| compound | space group | functional | ρ [g/cc] | ΔE vs. competing phases [meV/atom] | energy of cohesion [eV/atom] | N(E<sub>F</sub>) [per eV per atom] |
|---|---|---|---|---|---|---|
| Sc2TiCoPd8 | P4/mmm | DFT (r2SCAN) | 9.58 | 9 | 4.93 | 0.27 |